First-principles data

- TaPt<sub>2</sub> (space group Cmcm): r2SCAN maximum local magnetic moment 0.28 Bohr magnetons, magnetisation μ<sub>0M</sub> 0.00 T, abs(P(E<sub>F</sub>)) 0.00 %, magnetic energy difference ΔE = E<sub>other</sub> − E<sub>FM</sub> (lowest-energy other order) -9.6 meV per magnetic atom
- Hf<sub>2</sub>V<sub>5</sub>Ni<sub>3</sub> (space group Pmma): r2SCAN (remark: the magnetic order is undecided) maximum local magnetic moment 1.01 Bohr magnetons, magnetisation μ<sub>0M</sub> 0.08 T, abs(P(E<sub>F</sub>)) 13 %, magnetic energy difference ΔE = E<sub>other</sub> − E<sub>FM</sub> (lowest-energy other order) -2 meV per magnetic atom
- CrWF<sub>7</sub> (space group C222<sub>1</sub>): r²SCAN+U+rVV10 maximum local magnetic moment 2.37 Bohr magnetons, magnetisation μ<sub>0M</sub> 0.00 T, magnetic energy difference ΔE = E<sub>other</sub> − E<sub>FM</sub> (lowest-energy other order) -20 meV per magnetic atom
- Mn<sub>3</sub>CoSb<sub>5</sub> (space group P6<sub>3</sub>mc): r²SCAN+rVV10 (remark: the magnetic order is undecided) maximum local magnetic moment 3.81 Bohr magnetons, magnetisation μ<sub>0M</sub> 0.00 T, abs(P(E<sub>F</sub>)) 0.00 %, magnetic energy difference ΔE = E<sub>other</sub> − E<sub>FM</sub> (lowest-energy other order) -2 meV per magnetic atom
- CuNi<sub>2</sub>CrO<sub>6</sub> (space group P2<sub>1</sub>/m): r²SCAN+U maximum local magnetic moment 1.64 Bohr magnetons, magnetisation μ<sub>0M</sub> 0.11 T, abs(P(E<sub>F</sub>)) 100 %, magnetic energy difference ΔE = E<sub>other</sub> − E<sub>FM</sub> (lowest-energy other order) -37 meV per magnetic atom
- La4MgMo2O12 (space group P-1): r²SCAN+U maximum local magnetic moment 0.50 Bohr magnetons, magnetisation μ<sub>0M</sub> 0.00 T, magnetic energy difference ΔE = E<sub>other</sub> − E<sub>FM</sub> (lowest-energy other order) -2 meV per magnetic atom
- LaCoHf<sub>2</sub>N<sub>4</sub> (space group P2/c): r2SCAN maximum local magnetic moment 2.01 Bohr magnetons, magnetisation μ<sub>0M</sub> 0.00 T, magnetic energy difference ΔE = E<sub>other</sub> − E<sub>FM</sub> (lowest-energy other order) -29 meV per magnetic atom
- BaFeCoAs<sub>2</sub> (space group I-4m2): r2SCAN maximum local magnetic moment 2.88 Bohr magnetons, magnetisation μ<sub>0M</sub> 0.00 T, abs(P(E<sub>F</sub>)) 0.00 %
- YFeScCrN4 (space group P21/m): r2SCAN maximum local magnetic moment 2.96 Bohr magnetons, magnetisation μ<sub>0M</sub> 0.00 T, magnetic energy difference ΔE = E<sub>other</sub> − E<sub>FM</sub> (lowest-energy other order) -238 meV per magnetic atom
- Nb<sub>2</sub>Cr<sub>4</sub>C<sub>3</sub> (space group P4/mmm): r2SCAN maximum local magnetic moment 2.73 Bohr magnetons, magnetisation μ<sub>0M</sub> 0.15 T, abs(P(E<sub>F</sub>)) 4 %
- LaCo (space group I4<sub>1</sub>/amd): r2SCAN maximum local magnetic moment 1.47 Bohr magnetons, magnetisation μ<sub>0M</sub> 0.00 T, abs(P(E<sub>F</sub>)) 0.00 %, magnetic energy difference ΔE = E<sub>other</sub> − E<sub>FM</sub> (lowest-energy other order) -24 meV per magnetic atom
- CaMn2F6 (space group P-3m1): r²SCAN+U maximum local magnetic moment 4.36 Bohr magnetons, magnetisation μ<sub>0M</sub> 0.00 T, magnetic energy difference ΔE = E<sub>other</sub> − E<sub>FM</sub> (lowest-energy other order) -4.8 meV per magnetic atom
- AlTiReO6 (space group Cmmm): r²SCAN+U maximum local magnetic moment 0.40 Bohr magnetons, magnetisation μ<sub>0M</sub> 0.00 T, abs(P(E<sub>F</sub>)) 0.00 %, magnetic energy difference ΔE = E<sub>other</sub> − E<sub>FM</sub> (lowest-energy other order) -17 meV per magnetic atom
- Ni<sub>3</sub>IrO<sub>5</sub> (space group C2/c): r²SCAN+U (remark: the magnetic order is undecided) maximum local magnetic moment 1.69 Bohr magnetons, magnetisation μ<sub>0M</sub> 0.13 T, abs(P(E<sub>F</sub>)) 98 %, magnetic energy difference ΔE = E<sub>other</sub> − E<sub>FM</sub> (lowest-energy other order) -51 meV per magnetic atom
- CaTi<sub>2</sub>Te<sub>5</sub> (space group Cm): r2SCAN (remark: the magnetic order is undecided) maximum local magnetic moment 0.43 Bohr magnetons, magnetisation μ<sub>0M</sub> 0.01 T, abs(P(E<sub>F</sub>)) 14 %, magnetic energy difference ΔE = E<sub>other</sub> − E<sub>FM</sub> (lowest-energy other order) 0.0 meV per magnetic atom
- V<sub>2</sub>CrC<sub>2</sub> (space group I4/mmm): r2SCAN maximum local magnetic moment 2.52 Bohr magnetons, magnetisation μ<sub>0M</sub> 0.00 T, abs(P(E<sub>F</sub>)) 0.00 %, magnetic energy difference ΔE = E<sub>other</sub> − E<sub>FM</sub> (lowest-energy other order) -457.3 meV per magnetic atom